With r²SCAN+rVV10, we obtain for a 2-atom Co cluster on α-cristobalite SiO2(101) with 2.4 OSiMe3 and 2.4 OH per nm² (lowest heaped or upright form) (remark: may include a change of the surface itself; an atom lies within the surface) a shortest Co-Co distance in the cluster of 2.18 Å, a shortest adsorbate–O(surface) distance of 2.05 Å, a sum of the Bader charges of the cluster atoms of 0.19 e, a net Hirshfeld spin moment of the cluster of 4.0 μB and a cluster/support interaction energy with the isolated cluster kept at its adsorbed geometry (positive for attraction) of 1.32 eV.
With PBEsol, we obtain for a 4-atom cobalt nucleus on the clean RuAl(110) surface (lowest flat-lying form) a shortest Co-Co distance in the cluster of 2.32 Å, a shortest adsorbate–Al(surface) distance of 2.32 Å, a sum of the Bader charges of the cluster atoms of -0.66 e, a net Hirshfeld spin moment of the cluster of 7.6 μB and a cluster/support interaction energy with the isolated cluster kept at its adsorbed geometry (positive for attraction) of 10.65 eV.